DFT results

NiPtO4 (space group Cmmm), at 600 K by r2SCAN+U -> 3rd-order/2nd-order force ratio in percent for thermal displacements with classical statistics 19, 4ph percentage of the scattering rate of heat-carrying modes 16, percentage of κ_lat carried by phonon coherences 1
AlBiGaSe₄ (space group P4/nnc, #126), at 300 kelvin by r2SCAN+rVV10 -> 3rd-order/2nd-order force ratio in percent for thermal displacements with classical statistics 17, 4ph percentage of the scattering rate of heat-carrying modes 6, percentage of κ_lat carried by phonon coherences 4
CoMn4O8 (space group C2/m), at 600 K by r2SCAN+U -> 3rd-order/2nd-order force ratio in percent for thermal displacements with classical statistics 20, 4ph percentage of the scattering rate of heat-carrying modes 8, percentage of κ_lat carried by phonon coherences 13
CaGeMnO₄ (space group Pnma, #62), at 300 kelvin by r2SCAN+U -> 3rd-order/2nd-order force ratio in percent for thermal displacements with classical statistics 16, 4ph percentage of the scattering rate of heat-carrying modes 5, percentage of κ_lat carried by phonon coherences 8
Li₁₆N₈OTa₂ (space group R3̄, #148), at 300 kelvin by DFT (r2SCAN) -> 3rd-order/2nd-order force ratio in percent for thermal displacements with classical statistics 16, 4ph percentage of the scattering rate of heat-carrying modes 5, percentage of κ_lat carried by phonon coherences 20
LaO₆PtSb (space group P312, #149), at 300 kelvin by DFT (r2SCAN) -> 3rd-order/2nd-order force ratio in percent for thermal displacements with classical statistics 13, 4ph percentage of the scattering rate of heat-carrying modes 4, percentage of κ_lat carried by phonon coherences 1
rhombohedral calcium monouranate, at 300 kelvin by DFT (r2SCAN) -> 3rd-order/2nd-order force ratio in percent for thermal displacements with classical statistics 13, 4ph percentage of the scattering rate of heat-carrying modes 4, percentage of κ_lat carried by phonon coherences 3
CuNbO3F (space group P-1), at 600 K by DFT (r2SCAN) -> 3rd-order/2nd-order force ratio in percent for thermal displacements with classical statistics 21, 4ph percentage of the scattering rate of heat-carrying modes 16, percentage of κ_lat carried by phonon coherences 17